Simulation summary

Formula & Symmetry & Theory & Result \\
\hline
cubic Te3Se & No. 229 & DFT (PBEsol) & density 6.652 g/cm³; mean distance to the nearest neighbour 3.066 Å; mean distance from Te to its 6 nearest neighbours 3.066 Å; mean distance from Se to its 6 nearest neighbours 3.066 Å \\
orthorhombic ReMoHfWSe8 & No. 25 & PBE+D3(BJ) & density 8.646 g/cm³; mean distance to the nearest neighbour 2.545 Å; lattice constant a 3.371 Å; lattice constant b 12.46 Å; lattice constant c 5.838 Å; mean distance from Mo to its 6 nearest neighbours 2.550 Å \\
orthorhombic NiCoP2 & No. 51 & DFT (PBEsol) & density 6.265 g/cm³; mean distance to the nearest neighbour 2.278 Å; lattice constant a 4.813 Å; lattice constant b 3.390 Å; lattice constant c 5.835 Å; mean distance from P to its 6 nearest neighbours 2.292 Å \\
cubic ordered SrZr0.5Ti0.5O3 & No. 225 & DFT (PBE) & density 5.108 g/cm³; mean distance to the nearest neighbour 2.161 Å; lattice constant a 8.111 Å; mean distance from Ti to its 6 nearest neighbours 1.970 Å; mean distance from Zr to its 6 nearest neighbours 2.085 Å \\
monoclinic ordered Na0.75Li0.25VO3 & No. 5 & DFT (PBEsol) & density 2.937 g/cm³; mean distance to the nearest neighbour 1.802 Å; lattice constant a 10.47 Å; lattice constant b 9.283 Å; lattice constant c 5.850 Å; β of the conventional cell 110.3 ° \\
Co4Mn3WP4 & Pm & DFT (PBE) & density 8.470 g/cm³; mean distance to the nearest neighbour 2.276 Å; lattice constant a 5.887 Å; lattice constant b 3.506 Å; lattice constant c 6.728 Å; β of the conventional cell 90.15 ° \\
Ge3Sn3N8 & Pm & DFT (PBEsol) & density 5.667 g/cm³; mean distance to the nearest neighbour 1.893 Å; lattice constant a 8.392 Å; lattice constant b 3.247 Å; lattice constant c 8.428 Å; β of the conventional cell 118.9 ° \\
tetragonal AlBP2 & No. 115 & DFT (PBE) & density 2.586 g/cm³; mean distance to the nearest neighbour 2.126 Å; mean distance from B to its 4 nearest neighbours 2.060 Å; mean distance from Al to its 4 nearest neighbours 2.324 Å \\